First-principles data

the gas-phase fragmentation of the rearranged ScH2(OH)⁺ cation to H⁺ and neutral ScH(OH) was studied in ωB97M-V//ωB97X-D3(BJ) (remark: not checked against measurements), where its energy of dissociation at 0 K equals 9.38 eV.
the gas-phase dissociation PO2(OH)⁻ → PO2⁻ + OH was studied in ωB97M-V//ωB97X-D3(BJ) (remark: not checked against measurements), where its energy of dissociation at 0 K equals 2.41 eV.